DFT results

Calculations on Ca6SSe3Te2 [#12] with MS1 (remark: doubtful) yield an effective mass of electrons of 0.41 m₀.

Calculations on scandium indium gallium nitride (ScInGa2N4) [#8] with PET-OMat-S (machine-learned potential) yield a cell volume per atom of 11.2 Å³/atom.

With PET-OMat-S (machine-learned potential), we obtain for cesium sodium zinc phosphide (CsNaZn2P2) [#99] (remark: without LO-TO splitting) a top zone-centre optical mode of 285 1/cm.

With optPBE-vdW, we obtain for the In-Cu compound In5Cu [#164] a calculated E_gap of 0.00 eV.